Task: estimate the LDA on rescaled PBEsol geometries result for the (553) surface of Ir (Fm-3m) (unreconstructed, vicinal to (111)) (remark: not checked against measurements).
Answer: γ_surf 3.13 J/m^2

Task: estimate the one-shot HSE06 on r²SCAN+rVV10 orbitals and geometries result for a free-standing (110) film of 3 cation layers cut from α-PbO2-type (Pbcn) GeO2 (indexed on a 4.3 × 5.3 × 4.8 Å cell, bare) (remark: not checked against measurements).
Answer: γ_surf (mean of both faces) 1.28 J/m^2, total energy referenced to the bulk rutile structure (space group P42/mnm) 549.0 meV per cation and bulk transformation energy from rutile (P42/mnm) to the polymorph from which the slab was cut 115 meV per cation

Task: estimate the LDA on r²SCAN+rVV10 geometries result for a substrate-free ZrO2 film 7 cation layers thick, cut parallel to the (101) plane of the non-polar Pbcn crystal (hkl relative to a 5.0 Å × 5.6 Å × 5.2 Å cell, unpassivated) (remark: not checked against measurements; the Pbcn crystal isn't quite a minimum).
Answer: γ_surf (mean of both faces) 1.60 J/m^2, ΔE_tot w.r.t. the bulk P21/c phase 776.3 meV per cation and absolute value of the vacuum-level discontinuity across the film 0.55 eV

Q: What does r²SCAN on r²SCAN+rVV10 geometries give for a substrate-free HfO2 film 6 cation layers thick, cut parallel to the (100) plane of the monoclinic P21/c crystal (after adsorption of 2 H2O per 27 Å² on each of the two surfaces) (remark: the same calculation in r2SCAN+rVV10 missed its lab check)?
A: The γ_surf (mean of both faces, relative to the crystal and free H2O at 0 K) is -0.12 J/m^2 and the ΔE per adsorbed H2O with respect to the clean film (negative when adsorption is favored) is -1.772 eV.

Task: estimate the HSE06 on r²SCAN+rVV10 geometries result for a free-standing (100) film of 6 cation layers cut from antipolar orthorhombic (Pbca) Hf0.5Zr0.5O2 (indexed on a 10.0 × 5.2 × 5.1 Å cell, Hf and Zr in alternate planes, at -1.5% biaxial strain, bare) (remark: not checked against measurements).
Answer: γ_surf (mean of both faces, relative to the equally strained crystal) 1.92 J/m^2, excess energy over the strain-free bulk monoclinic polymorph (P21/c) 588.4 meV per cation, total energy of the uncleaved crystal at matching strain relative to that of undeformed monoclinic bulk (space group P21/c) 74.5 meV per cation and absolute value of the vacuum-level discontinuity across the film 0.32 eV

Task: estimate the RPBE//rev-vdW-DF2 result for a (213)-oriented surface of Al3Ti (I4/mmm, No. 139) (outer planes as cut: Al/Al/Al/Ti at depths of 0.0/0.4/0.7/1.1 Å, axes: 3.8 × 3.8 × 8.6 Å) (remark: not checked against measurements).
Answer: γ_surf (at mid-range chemical potentials) 1.51 J/m^2

Q: What does rev-vdW-DF2 give for a (103)-oriented surface of Pt2Si (I4/mmm, No. 139) (outer planes as cut: Pt/Pt/Si/Pt at depths of 0.0/0.9/1.3/1.8 Å, axes: 4.0 × 4.0 × 6.0 Å) (remark: not checked against measurements)?
A: The γ_surf (at mid-range chemical potentials) is 1.94 J/m^2, the γ_surf (Si-poor limit) is 1.72 J/m^2 and the γ_surf (Si-rich limit) is 2.16 J/m^2.

Q: What does r²SCAN+rVV10//rev-vdW-DF2 give for the (001) surface of Ni2Si (Pnma) (outer planes as cut: Si/Ni/Ni/Si at depths of 0.0/0.6/1.3/1.9 Å, axes: 5.0 × 3.7 × 7.0 Å) (remark: not checked against measurements)?
A: The γ_surf (at mid-range chemical potentials) is 2.57 J/m^2.

Task: estimate the optB88-vdW//rev-vdW-DF2 result for a (310)-oriented surface of Al2Pt (Fm-3m, No. 225) (remark: not checked against measurements).
Answer: γ_surf 1.73 J/m^2

Q: What does r²SCAN+rVV10 give for an unsupported monoclinic θ-Al2O3(100) film (C2/m, 3 cation layers) (hkl relative to a 11.8 Å × 2.9 Å × 5.6 Å cell, unpassivated) (remark: not checked against measurements)?
A: The γ_surf (mean of both faces) is 1.36 J/m^2, the energy relative to the bulk α (corundum, R-3c) phase is 537.3 meV per cation, the energy of the crystal that it was cut from relative to the bulk α (corundum, R-3c) phase is 76.9 meV per cation and the absolute value of the vacuum-level discontinuity across the film is 2.65 eV.

Task: estimate the DFT-PBEsol result for the (6 -1 1) surface of RuAl (Pm-3m) (unreconstructed, vicinal to Al-ended (100), second lowest-energy edge termination in PBEsol at midway chemical potentials, whose least coordinated atom is Al with 4 neighbours, with 1 more Al atom per period than the crystal and its terraces would have) (remark: not checked against measurements).
Answer: γ_surf (chemical potentials midway between the pure elements' limits) 1.89 J/m^2

Task: estimate the r²SCAN+rVV10//rev-vdW-DF2 result for a (11-21)-oriented surface of Si2V (P6_222, No. 180) (outer planes as cut: VSi2/Si/VSi/VSi2 at depths of 0.0/0.3/0.4/1.8 Å) (remark: not checked against measurements).
Answer: γ_surf 2.92 J/m^2

Q: What does r²SCAN+rVV10 give for an unsupported w-ZnO(10-10) film (P6_3mc, 6 cation layers) (2×1 in-plane cell, NH takes the place of 2 of the oxygen atoms per 34 Å² of each surface) (remark: not checked against measurements; unsure, as the film's gap is nearly or fully closed in r2SCAN+rVV10)?
A: The γ_surf (mean of both faces, relative to the crystal and free NH3 and H2O at 0 K) is 1.75 J/m^2, the energy relative to the bulk wurtzite (P63mc) phase and free NH3 and H2O at 0 K is 306.0 meV per cation and the reaction energy relative to the bare film per O replaced by NH, with NH3 consumed and H2O released (negative if favorable) is 0.481 eV.

Q: What does rev-vdW-DF2 give for a (20-21)-oriented surface of Pd2Si (P-62m, No. 189) (outer planes as cut: Pd/Pd/Si/Pd at depths of 0.0/0.6/0.7/1.0 Å) (remark: not checked against measurements)?
A: The γ_surf (at mid-range chemical potentials) is 1.68 J/m^2, the γ_surf (Si-poor limit) is 1.64 J/m^2 and the γ_surf (Si-rich limit) is 1.73 J/m^2.

Q: What does rev-vdW-DF2 give for a (011)-oriented surface of PtSi (Pnma, No. 62) (outer planes as cut: Pt2/Si2/Si2/Pt2 at depths of 0.0/0.9/1.9/2.7 Å, axes: 5.7 × 3.6 × 6.0 Å) (remark: not checked against measurements)?
A: The γ_surf is 1.93 J/m^2.

Task: estimate the LDA on r²SCAN+rVV10 geometries result for a free-standing (110) film of 10 cation layers cut from zinc blende (F-43m) AlN (4.4 × 4.4 × 4.4 Å cell setting, 2×2 lateral supercell, uptake of 5 H2O per 54 Å² of each surface) (remark: the same calculation in r2SCAN+rVV10 missed its lab check).
Answer: γ_surf (mean of both faces, relative to the crystal and free H2O at 0 K) -1.84 J/m^2 and ΔE per adsorbed H2O with respect to the clean film (negative when adsorption is favored) -2.978 eV

Q: What does r²SCAN+rVV10 give for a free-standing (110) film of 3 cation layers cut from zinc blende (F-43m) GaN (hkl relative to a 4.5 Å × 4.5 Å × 4.5 Å cell, unpassivated) (remark: not checked against measurements)?
A: The γ_surf (mean of both faces) is 2.31 J/m^2, the ΔE vs. bulk WZ (P63mc) is 1392.1 meV per cation, the energy of the crystal that it was cut from relative to the bulk wurtzite (P63mc) phase is 13.6 meV per cation and the absolute value of the vacuum-level discontinuity across the film is 0.00 eV.

Task: estimate the r²SCAN+rVV10 result for a free-standing (110) film of 5 cation layers cut from rock salt (Fm-3m) MgO (bare) (remark: not checked against measurements).
Answer: γ_surf (mean of both faces) 2.72 J/m^2, energy relative to the bulk rock salt (Fm-3m) phase 840.8 meV per cation and absolute value of the vacuum-level discontinuity across the film 0.00 eV

Q: What does DFT-PBEsol give for the (2 1 -1) surface plane of MoSi2 (C11b structure, unreconstructed, vicinal to (110), lowest-energy edge termination in PBEsol at midway chemical potentials, whose least coordinated atom is Si with 5 neighbours, stoichiometric) (remark: not checked against measurements)?
A: The γ_surf is 2.60 J/m^2.

Experimentally, Mo (Im-3m) has a mean surface energy of 1.96 J/m² (solid-vapor, at the melting point).
Q: What does DFT-PBEsol give for the (833) surface of Mo (Im-3m) (unreconstructed, vicinal to (211)) (remark: not checked against measurements)?
A: The γ_surf is 3.42 J/m^2.

Q: What does r²SCAN+rVV10 on rescaled PBEsol geometries give for the (30-31) surface of Ru (P63/mmc) (unreconstructed, terrace ending in a close pair of planes, vicinal to (10-10), lowest-energy edge termination in PBEsol, whose least coordinated atom is Ru with 8 neighbours) (remark: not checked against measurements)?
A: The γ_surf is 3.62 J/m^2.

Q: What does r²SCAN+rVV10 give for a β-Ga2O3 film (C2/m phase, (001) orientation, free-standing, 3 cation layers) (hkl relative to a 12.2 Å × 3.0 Å × 5.8 Å cell, unpassivated) (remark: not checked against measurements; it may have no barrier to the lower form; only metastable)?
A: The γ_surf (mean of both faces) is 1.91 J/m^2, the energy relative to the bulk β (C2/m) phase is 739.4 meV per cation, the E_rel with respect to the lowest minimum located for this film is 97 meV per cation and the absolute value of the vacuum-level discontinuity across the film is 0.10 eV.

Task: estimate the r²SCAN+rVV10 result for a free-standing (100) film of 6 cation layers cut from cubic (fluorite, Fm-3m) CeO2 (bare) (remark: not checked against measurements).
Answer: γ_surf (mean of both faces) 1.92 J/m^2, energy relative to the bulk cubic (fluorite, Fm-3m) phase 588.0 meV per cation and absolute value of the vacuum-level discontinuity across the film 0.00 eV

Q: What does HSE06 on r²SCAN+rVV10 geometries give for a free-standing (11-20) film of 5 cation layers cut from hexagonal (P-3m1) La2O3 (hkl relative to a 3.9 Å × 3.9 Å × 6.1 Å cell, unpassivated) (remark: not checked against measurements)?
A: The γ_surf (mean of both faces) is 1.04 J/m^2, the energy relative to the bulk hexagonal (P-3m1) phase is 538.5 meV per cation and the absolute value of the vacuum-level discontinuity across the film is 0.00 eV.